GGA-PBE predicts that ordered Hf<sub>0.4</sub>Zr<sub>0.6</sub>O<sub>2</sub> (No. 139) (remark: doubtful) has a harmonic mean of the directional hole effective masses of 0.743 m0.
PBE+U gives Rb<sub>2</sub>VTe<sub>3</sub>O<sub>12</sub> (No. 166) a volume of 14.8 Å^3/atom.
r2SCAN meta-GGA gives LiPbFeF<sub>6</sub> (No. 163) a largest on-site spin moment of 4.280 μ_B.
PBE+D3(BJ) gives SnMoS<sub>4</sub> (No. 187) (+4.5% uniaxial deformation along [0001]) a lowest zone-centre optic mode frequency (negative when imaginary) of 19.02 cm-1.
GGA-PBEsol gives a two-dimensional structure of NbW<sub>2</sub>S<sub>5</sub>Se (uniaxially strained by -3% along a shortest lattice vector) (remark: doubtful) an E<sub>vac</sub> − E<sub>F</sub> of 5.74 eV.
GGA-PBE predicts that Y2PTe2Se (P-3m1) has a volume of 25.9 Å^3/atom.
GGA-PBE predicts that InGaNAs (No. 25) has a density of 5.842 g/cm3, an average nearest-neighbor distance of 2.207 angstrom, an a of 3.581 angstrom, a b of 3.902 angstrom, a c-axis lattice parameter of 5.563 angstrom and a mean N-site bond distance (CN = 4) of 2.160 angstrom.
r2SCAN meta-GGA gives AuInSn (No. 216) a volume of 24.3 Å^3/atom.